Computed values

1. Ta₂O₅ in Cmmm, Fe(Ta), 1-in-8 replacement: WC (remark: doubtful: it includes the strain energy of another functional's geometry) substitution energy 8.06 eV
2. (11-20)-oriented SmTlS₂ surface in R-3m, 6.1 Å slab: SevenNet-0 (machine-learned potential) γ_surf 0.69 J/m2